Computed values

At the r2SCAN level, Nb3Ru5Co4 in Pmmm shows a V/N of 13.3 A^3/atom.
At the PBEsol level, CuSbAs2 in I-42d (+1.5% (001) biaxial strain) shows a V/N of 24.2 A^3/atom.
At the AM05 level, LaCsSeTe in R3m shows a V/N of 39.0 A^3/atom.
According to r2SCAN, TiAl3-type Pd3In (-1% (001) biaxial strain) has a V/N of 16.0 A^3/atom.